reaction CH₃OH* + Cl* → CH₃O* + HCl* on Ru(0001) precovered with 5.9 Cl per nm², A = 1.02 nm² by harmonic transition-state theory on optB88-vdW//rev-vdW-DF2 (remark: the same calculation in rev-vdW-DF2 missed its lab check on clean surfaces' barriers; the saddle has no imaginary mode on a rigid slab; the barrier may be too low, as DFT didn't follow the whole path; DFT didn't follow the whole path; the saddle is mainly another motion than the bond's breaking) → log₁₀(k1/s⁻¹), forward step, per site with θ = 1 for each adsorbed reactant, T = 200 °C -4.6, log₁₀(k1/s⁻¹), forward step, per site with θ = 1 for each adsorbed reactant, T = 300 °C -1.6, log₁₀(k1/s⁻¹), forward step, per site with θ = 1 for each adsorbed reactant, T = 400 °C 0.4, base-10 logarithm of the per-site reverse rate constant in s⁻¹ at 300 °C and unit coverages 6.5